Calculated properties

Calculations on Cs2PtI6 [Fm-3m] with DFT-r2SCAN yield a density of 5.25 g/cm³ and a cohesive energy of 2.59 eV/atom.